Computed values

formula, symmetry, theory, result
Y4AsPTe2, P2/m, r2SCAN+rVV10, N(EF) including spin-orbit coupling 0.38 per eV per atom
Pu2Zn17, "R-3m, #166", r2SCAN, N(EF) including spin-orbit coupling 0.41 per eV per atom
Co2Ni5Pt5, "C2/m, #12", r2SCAN, N(EF) including spin-orbit coupling 0.88 per eV per atom; cohesive energy per atom with spin-orbit coupling (SOC) 4.92 eV per atom
Ca4GaBi, "C2/c, #15", r2SCAN, N(EF) including spin-orbit coupling 0.18 per eV per atom
Mg2Pt, "Pnma, #62", r2SCAN, N(EF) including spin-orbit coupling 0.31 per eV per atom; cohesive energy per atom with spin-orbit coupling (SOC) 3.54 eV per atom
Bi6GaO12, R-3, r2SCAN, N(EF) including spin-orbit coupling 0.54 per eV per atom
Y3RhPt2Zn2Sn, Amm2, r2SCAN, N(EF) including spin-orbit coupling 0.62 per eV per atom
SmAuPb, P63/mmc, r2SCAN, N(EF) including spin-orbit coupling 0.43 per eV per atom
Na3Pu3VS8, "R-3m, #166", r2SCAN, N(EF) including spin-orbit coupling 0.67 per eV per atom
TaGaAl, "Cmcm, #63", r2SCAN, N(EF) including spin-orbit coupling 0.28 per eV per atom
Sn4AsSeS2, P2/m, r2SCAN+rVV10, N(EF) including spin-orbit coupling 0.31 per eV per atom
Rb2RuOs3O12, "R-3m, #166", r2SCAN, N(EF) including spin-orbit coupling 0.31 per eV per atom; cohesive energy per atom with spin-orbit coupling (SOC) 4.95 eV per atom
La2PdPtAu, P21/m, r2SCAN, N(EF) including spin-orbit coupling 0.63 per eV per atom
CaPt5, "P6/mmm, #191", r2SCAN, N(EF) including spin-orbit coupling 0.49 per eV per atom; cohesive energy per atom with spin-orbit coupling (SOC) 5.20 eV per atom
MnFeIrGa, "F-43m, #216", r2SCAN, N(EF) including spin-orbit coupling 0.47 per eV per atom
VFe4Pt5, "P4/mmm, #123", r2SCAN, N(EF) including spin-orbit coupling 0.62 per eV per atom; cohesive energy per atom with spin-orbit coupling (SOC) 5.26 eV per atom
Eu3Mn2CmO8, "Amm2, #38", r2SCAN+U, N(EF) including spin-orbit coupling 1.30 per eV per atom
V2Pd8Sb, "C2/m, #12", r2SCAN, N(EF) including spin-orbit coupling 0.65 per eV per atom
ReAl12, Im-3, r2SCAN, N(EF) including spin-orbit coupling 0.19 per eV per atom
Ba2NiPaO6, "Fm-3m, #225", r2SCAN+U, N(EF) including spin-orbit coupling 0.18 per eV per atom
Ag6PuF12, "R-3, #148", r2SCAN, N(EF) including spin-orbit coupling 0.49 per eV per atom
YHf2Ir2, "I4/mmm, #139", r2SCAN, N(EF) including spin-orbit coupling 0.77 per eV per atom; cohesive energy per atom with spin-orbit coupling (SOC) 6.68 eV per atom
Sc4FePt, "C2/c, #15", r2SCAN, N(EF) including spin-orbit coupling 0.69 per eV per atom; cohesive energy per atom with spin-orbit coupling (SOC) 4.75 eV per atom
Sn2Mo15S19, P63/m, r2SCAN, N(EF) including spin-orbit coupling 0.42 per eV per atom